Simulation summary

Calculations on a surface Rh atom (bonded to 9 Rh, and to N of the adsorbate; 0.2 Å above the adsorbate-free surface's top heavy atom) beside intact adsorbed NMe3 on adsorbate-free Rh(111) (coverage 1.01 per nm²) with r2SCAN on r2SCAN+rVV10 geometries yield a Bader effective charge of rhodium in the ground state of 0.10 e and a QTAIM charge of Rh in the presence of the core hole, including the hole's charge of -0.02 e.